{"compound": "Cu3Au-type PtCu3", "system": "zirconium substituting for platinum (ZrPt), 1 of 8 replaced", "method": "DFT-PBEsol", "density of states within about 0.4 eV of the Fermi energy [states/eV per atom]": 0.432}
{"compound": "CaCuSb", "space_group": "P63/mmc", "system": "neutral H interstitial, 24-atom cell", "method": "DFT-r2SCAN", "remark": "doubtful: the average over energy may be far from the value at the Fermi level itself, and can even change the other way", "density of states within about 0.4 eV of the Fermi energy [states/eV per atom]": 0.166}
{"compound": "ScHfCo2", "space_group": "P4/mmm", "system": "neutral hafnium-on-cobalt antisite defect (HfCo), 32-atom simulation cell", "method": "DFT-r2SCAN", "density of states within about 0.4 eV of the Fermi energy [states/eV per atom]": 0.454, "spin polarization near the Fermi level [%]": 49.48, "net spin magnetic moment per cell [μB]": 10.18, "maximum site-projected spin moment [μB]": 1.233}
{"compound": "Sc3RuAl2", "space_group": "P4/mmm", "system": "nickel substituting for ruthenium (NiRu), 1 of 4 replaced", "method": "DFT-PBEsol", "density of states within about 0.4 eV of the Fermi energy [states/eV per atom]": 0.461}
{"compound": "Hf2Ga2Al", "space_group": "Fdd2", "system": "neutral gallium-on-aluminum antisite defect (GaAl), 30-atom simulation cell", "method": "DFT-PBEsol", "density of states within about 0.4 eV of the Fermi energy [states/eV per atom]": 0.490}
{"compound": "HfMnIrRh", "space_group": "F-43m", "system": "neutral manganese-on-rhodium antisite defect (MnRh), 32-atom simulation cell", "method": "DFT-r2SCAN", "density of states within about 0.4 eV of the Fermi energy [states/eV per atom]": 0.413, "spin polarization near the Fermi level [%]": 2.73, "net spin magnetic moment per cell [μB]": 43.81, "maximum site-projected spin moment [μB]": 4.169}
{"compound": "Be12Mo", "space_group": "I4/mmm", "method": "DFT-PBEsol", "density of states within about 0.4 eV of the Fermi energy [states/eV per atom]": 0.162}
{"compound": "silicon carbide (SiC)", "space_group": "C2", "system": "germanium substituting for silicon (GeSi) (site 2 of 3), 1 of 15 replaced", "method": "DFT-PBEsol", "remark": "doubtful: the cells may differ in a second way, such as a distortion that only some of them made, so their differences needn't come from the stated change", "density of states within about 0.4 eV of the Fermi energy [states/eV per atom]": 0.177}
{"compound": "ScMn6GaGe5", "space_group": "P-6m2", "method": "DFT-r2SCAN", "density of states within about 0.4 eV of the Fermi energy [states/eV per atom]": 0.458, "spin polarization near the Fermi level [%]": -28.80, "maximum site-projected spin moment [μB]": 2.500}
{"compound": "Ni6ZnSn", "space_group": "P-6m2", "method": "r2SCAN+rVV10", "density of states within about 0.4 eV of the Fermi energy [states/eV per atom]": 0.828, "spin polarization near the Fermi level [%]": -43.01, "maximum site-projected spin moment [μB]": 0.318}
{"compound": "Co3Si", "space_group": "Pm-3m", "system": "neutral silicon vacancy (VSi), 32-atom simulation cell", "method": "DFT-PBEsol", "density of states within about 0.4 eV of the Fermi energy [states/eV per atom]": 1.549, "spin polarization near the Fermi level [%]": -29.88, "maximum site-projected spin moment [μB]": 0.810}
{"compound": "Ba2ScTiO6", "space_group": "Fm-3m", "system": "neutral O vacancy, 30-atom cell", "method": "DFT-PBEsol", "density of states within about 0.4 eV of the Fermi energy [states/eV per atom]": 0.448, "net spin magnetic moment per cell [μB]": 0.000, "maximum site-projected spin moment [μB]": 0.000}